Calculated properties

r2SCAN+rVV10 gives a Ni substitutional on Co in CoCuF6 (space group R-3) (sublattice concentration 1/4) (remark: doubtful) a net spin magnetization integrated over the cell of 14.99 μ_B and a max. atomic spin moment m_s of 3.212 μ_B. HSE06 gives the (0001) face of Sc4Ir3 (space group R-3m) (thickness t = 21.9 Å) a theoretical VBM–CBM gap of 0.00 eV.